DFT results

At the DFT-PBEsol level, an Cu adatom at a close-packed step on Cu(100) with Co at alternate step-edge sites (remark: the same calculation in r2SCAN+rVV10 missed its lab check on metal adatoms; the added element's arrangement is assumed) shows an adsorption energy at the step's foot, from the free atom (negative if bound) of -3.870 eV. According to RPBE, a single Cu adatom at a B step (with a triangular microfacet) of fcc Co(111) (remark: the same calculation in r2SCAN+rVV10 missed its lab check on metal adatoms) has an adsorption energy at the step's foot, from the free atom (negative if bound) of -2.927 eV.